DFT results

RbMn₂O₃(OH) [P1̄, no. 2] was studied in r2SCAN+U+rVV10, where its ΔH_f equals -1.8 eV per atom. Within PBE, NaMnSnS₄ [P2/m, no. 10] is found to have a ΔH_f of -0.6 eV per atom. Within HSE06, BaGaPbH [P3m1, no. 156] is found to have a ΔH_f of -0.5 eV per atom. Ba2YTaO6 [R-3] was studied in HSE06, where its ΔH_f equals -3.3 eV per atom. Within r2SCAN, Co₂NiGa [I4/mmm, no. 139] is found to have a ΔH_f of -0.1 eV per atom. Sr₂CuRhO₆ [I4/m, no. 87] was studied in r2SCAN, where its ΔH_f equals -1.7 eV per atom. Within r2SCAN+rVV10, SnGeTe₂ [Pm, no. 6] is found to have a ΔH_f of -0.1 eV per atom. Within r2SCAN, LiBrO₃ [Pnma, no. 62] is found to have a ΔH_f of -0.6 eV per atom. Experimentally, LiBrO3 (phase not stated) has a formation enthalpy of -356.4 kJ/mol, or -0.7388 eV/atom (single crystal, 298 K). UNpMnB₆ [Pbam, no. 55] was studied in r2SCAN, where its ΔH_f equals -0.5 eV per atom. CsLiNpSe2S [Cmcm] was studied in r2SCAN, where its ΔH_f equals -1.7 eV per atom. MgFe2P2 [Pbcm] was studied in PBEsol, where its ΔH_f equals -0.5 eV per atom. MnFeO₃ [Pnma, no. 62] was studied in r2SCAN, where its ΔH_f equals -1.8 eV per atom. Within PBE, ZrNiGa [Pnma, no. 62] (spin polarization neglected) is found to have a ΔH_f of -0.6 eV per atom. Within vdW-DF-cx, Cs₃LiPt₂Se₄ [Immm, no. 71] is found to have a ΔH_f of -0.9 eV per atom. Within r2SCAN+rVV10, K3Au3Bi2 [R-3m] is found to have a ΔH_f of -0.4 eV per atom. Within r2SCAN, Li₄HfGeN₄ [P2₁/m, no. 11] is found to have a ΔH_f of -0.9 eV per atom. BaCu₂GeSe₄ [P3₂21, no. 154] was studied in HSEsol, where its ΔH_f equals -0.9 eV per atom. SrNi₃ [R3̄m, no. 166] was studied in r2SCAN, where its ΔH_f equals 0.0 eV per atom. LiC₃I [P3, no. 143] was studied in r2SCAN+rVV10, where its ΔH_f equals -0.5 eV per atom. Within r2SCAN, Cs₂NiGeBr₆ [P3̄m1, no. 164] is found to have a ΔH_f of -1.2 eV per atom. Within r2SCAN, Hf(AsO₄)Cl [P4/n, no. 85] is found to have a ΔH_f of -2.3 eV per atom. Within r2SCAN, K₂NaAl(BO₃)₂ [P3̄m1, no. 164] is found to have a ΔH_f of -2.5 eV per atom. MnFe₂TcO₆ [R3, no. 146] was studied in r2SCAN+U, where its ΔH_f equals -1.8 eV per atom. Within r2SCAN+D4, zirconium triiodide [Pmmn, no. 59] is found to have a ΔH_f of -1.1 eV per atom. Experiment gives ZrI3 (phase not stated) a formation enthalpy of -397.48 kJ/mol (298 K).